DFT results

Si (No. 227), substitutional Ru on the Si site at the 30° Shockley partial dislocation, Burgers vector 1/6⟨112⟩, line along ⟨110⟩, glide plane (111), core structure: glide set, with its core atoms paired along the line, one defect per 15.4 Å of line | r2SCAN | distance between Ru and its closest neighboring atom at the core, charge 0: 2.28 Å | q_Löwdin(Ru) at the dislocation core, defect charge q = 0: 0.09 e | lowest-energy site to core center distance (q = 0): 0.8 Å | ΔV/V (Voronoi) of its most favorable site in the clean core (q = 0): 1.9 %